First-principles data

Compound, Space group, Case, Theory, Result, experiment
chalcopyrite zinc silicon arsenide, -, -, GGA-PBEsol, frequency of the lowest Γ-point optical mode (negative values denote imaginary frequencies) 70.87 1/cm; average lattice thermal conductivity at 300 K 19.29 W/m·K; in-plane (⊥ c) lattice thermal conductivity at 300 K 19.63 W/m·K; c-axis κ_lat at 300 K 18.59 W/m·K; orientation-averaged phonon thermal conductivity at 300 K for isotopically pure material 19.95 W/m·K, "thermal conductivity 0.14 W/(cm K) (300 K), thermal conductivity 14 W/(m K) (298 K)"
Pb1 Si2 Sn3, "Imm2, No. 44", "(100) plane strained biaxially by +3.6%, remaining dimensions unchanged", r²SCAN, frequency of the lowest Γ-point optical mode (negative values denote imaginary frequencies) 37.67 1/cm, -
Ca1 S1 Se1, "Cmcm, No. 63", -, rev-vdW-DF2, frequency of the lowest Γ-point optical mode (negative values denote imaginary frequencies) -43.96 1/cm, -
Ba2InAuAs2, P-6m2, -, SevenNet-0 (machine-learned potential), frequency of the lowest Γ-point optical mode (negative values denote imaginary frequencies) -64.88 1/cm, -
Ag1 Nb2 Ru1, "P4/mmm, No. 123", same cell size and shape as Nb₂RuNi, HISS, frequency of the lowest Γ-point optical mode (negative values denote imaginary frequencies) 170.6 1/cm, -
Bi1 K3 O9 Ta2, "P-3m1, No. 164", -, HISS, frequency of the lowest Γ-point optical mode (negative values denote imaginary frequencies) 148.8 1/cm, -
C1 N1 Si2 Zr4, "P-3m1, No. 164", -, r²SCAN, frequency of the lowest Γ-point optical mode (negative values denote imaginary frequencies) 85.88 1/cm, -
cubic perovskite cesium magnesium chloride, -, under 1 GPa, r²SCAN, frequency of the lowest Γ-point optical mode (negative values denote imaginary frequencies) 90.22 1/cm; mean electronic dielectric constant ε∞ 2.894; zero-frequency electronic refractive index (directional average) 1.701; optical anisotropy Δn (ne − no) 0.000, -
Cu2 Rh1 Sc1, "P4/mmm, No. 123", -, GGA-PBEsol, frequency of the lowest Γ-point optical mode (negative values denote imaginary frequencies) 159.3 1/cm; basal-plane resistivity due to electron-phonon scattering at 300 K 9.781 μΩ·cm; phonon-induced electrical resistivity in the c direction at 300 K 13.02 μΩ·cm; 300 K electron mean free path 30.22 nm, -
Ga2 Gd1 Ir2, "I4/mmm, No. 139", "uniaxial [001] strain of +2%, laterally clamped", r²SCAN, frequency of the lowest Γ-point optical mode (negative values denote imaginary frequencies) 69.15 1/cm, -
In3Al2P3As2, Imm2, -2% biaxial strain in the (001) plane, GFN1-xTB (tight binding), frequency of the lowest Γ-point optical mode (negative values denote imaginary frequencies) 19.50 1/cm, -
Ba2MgSeO6, Fm-3m, -, GGA-PBEsol, frequency of the lowest Γ-point optical mode (negative values denote imaginary frequencies) 134.9 1/cm; optical anisotropy Δn (ne − no) 0.000, -
Al1 Zn3, "Cmmm, No. 65", -, vdW-DF-cx, frequency of the lowest Γ-point optical mode (negative values denote imaginary frequencies) 79.79 1/cm, -
Al4BAs3Sb2, R3m, at 2 GPa, r²SCAN, frequency of the lowest Γ-point optical mode (negative values denote imaginary frequencies) 41.43 1/cm, -
LiYCu4, F-43m, -, r²SCAN, frequency of the lowest Γ-point optical mode (negative values denote imaginary frequencies) 126.2 1/cm, -
Mg1 Ti5, "P-6m2, No. 187", under 5 GPa, PET-OMAD-S (machine-learned potential), frequency of the lowest Γ-point optical mode (negative values denote imaginary frequencies) 53.97 1/cm, -